Compound  Symmetry  System  Theory  Remark  Result
In6Ga2Te3Se5  Pm, monoclinic  -  r²SCAN+D3(BJ)  -  In–neighbour distance averaged over the 4 closest atoms 2.722 Å
defect chalcopyrite cadmium aluminum selenide  I-4, tetragonal  -  GGA-PBEsol  -  ΔE_f -0.78 eV/atom
ZrAsPS6  Pm, monoclinic  -  r²SCAN  -  Γ-point frequency of the computational cell's topmost phonon branch 633.6 cm⁻¹; energy relative to the composition-weighted average of ZrP2S6 and ZrAs2S6 in their P42/m forms 1.638 meV per atom
Ti2HfCN2  Immm, orthorhombic  (010) surface plane, 8.8 Å thick film  GGA-PBEsol  -  work function 3.03 eV
B2 nickel monoaluminide  -  (110) surface plane, 16.4 Å thick film  GGA-PBE  -  mean nearest-neighbor separation 2.479 Å; separation of the film's two opposite outermost atomic planes 14.47 Å; shortest nearest-neighbor distance 2.420 Å
TaNbS3Se  P3m1  -  optB88-vdW  doubtful  density of states within about 0.4 eV of the Fermi energy 0.665 states/eV per atom
In2GaSb3  P3m1, trigonal  Mg_Ga, on 1 of 4 sublattice sites  r²SCAN  -  ΔE_sub -0.05 eV
TaWN2  Imm2  (100) surface, 8.8 Å film  GGA-PBE  -  mean nearest-neighbor separation 2.141 Å; separation of the film's two opposite outermost atomic planes 7.158 Å; shortest nearest-neighbor distance 2.070 Å